Calculated properties

* trigonal AgCaF6Ir (P-31c): DFT (r2SCAN) formation energy -2.32 eV/atom
* tetragonal AmCe4N5 (I4/mmm): DFT (r2SCAN) permittivity at 633 nm (ε1) 6.6, permittivity at 633 nm (ε2) 4.6
* orthorhombic Ba2S5TeZn (Cmc21): r2SCAN+rVV10 electron mass (along a) 0.18 m_e, electron mass (along c) 0.95 m_e, electron mass (along b) 44 m_e
* triclinic As2SSe2 (P-1): r2SCAN+rVV10 hole mass (along a) 0.45 m_e, hole mass (at 16° from b) 1.4 m_e, hole mass (at 12° from the normal to the ab plane) 9.7 m_e
* monoclinic Ba(OH)2 (barium hydroxide) (P21/c): DFT (r2SCAN) elastic constant (C44) 18.0 GPa, elastic constant (C55) 23.6 GPa, elastic constant (C66) 23.7 GPa, elastic constant (C15) -8.8 GPa, elastic constant (C25) -1.1 GPa, elastic constant (C35) -3.5 GPa
* AgBi2F11 (Ibam): DFT (r2SCAN) volume 15.7 Å³/atom
* Sr2Pt6GaB (R-3m): DFT (r2SCAN) mean Bader charge (Sr) 1.43 e, mean Bader charge (Pt) -0.63 e, mean Bader charge (Ga) 0.58 e, mean Bader charge (B) 0.32 e
* rhombohedral CHfNTa (R3m): DFT (r2SCAN) formation energy -1.24 eV/atom
* triclinic AuF6Ge (P-1): r2SCAN+rVV10 electron mass within layers 30 m_e, electron density of states mass 24 m_e, effective density of conduction states at 300 K 2.9e+21 per cm³, distance to the next conduction band of its spin 1.57 eV, hole density of states mass 29 m_e, effective density of valence states at 300 K 3.9e+21 per cm³
* BiVO3F (P21/c): r2SCAN+U elastic constant (C44) 43.5 GPa, elastic constant (C55) 33.0 GPa, elastic constant (C66) 44.3 GPa, elastic constant (C15) 1.4 GPa, elastic constant (C25) 6.9 GPa, elastic constant (C35) -13.7 GPa
* monoclinic BaCuP2 (P2/m): DFT (r2SCAN) states at the Fermi level 0.25 per eV per atom
* Nb6PtGa (I4/mmm): DFT (r2SCAN) states at Fermi level with spin-orbit coupling 0.83 per eV per atom
* cubic AlH3 (aluminium hydride) (Fd-3m): DFT (r2SCAN) shear modulus 34.7 GPa, Young's modulus 79.7 GPa, Poisson ratio 0.15, density 1.09 g/cm³, hydrostatic bulk modulus 37.7 GPa, universal anisotropy index 0.12 [measured: AlH3 (R-3c): bulk modulus 40 GPa; AlH3 (α, R-3c): density 1.477 g/cm³]
* monoclinic F8K2LaTl (P2/m): DFT (r2SCAN) nearest neighbours (Tl–F) 2.27 Å, nearest neighbours (La–F) 2.40 Å, nearest neighbours (K–F) 2.63 Å
* trigonal Ag2BaLaSb2 (P-3m1): r2SCAN+rVV10 electrons per atom (filled shells, Ba 5p) 6.0, band centre from the Fermi level (filled shells, Ba 5p) -14.44 eV, electrons per atom (filled shells, La 5d) 2.3, band centre from the Fermi level (filled shells, La 5d) -2.59 eV, electrons per atom (filled shells, La 4f) 0.2, band centre from the Fermi level (filled shells, La 4f) -2.30 eV
* tetragonal CeLaO2Os2P2 (P4mm): DFT (r2SCAN) states at the Fermi level 0.54 per eV per atom